First-principles data

At the r2SCAN+rVV10 level, ScIn2AlO6 in P-6m2 shows a Voigt–Reuss–Hill shear modulus of 76.42 GPa, an E_Hill of 202.2 GPa, a C11 of 290.9 GPa, a C12 of 171.9 GPa and a C13 of 122.9 GPa.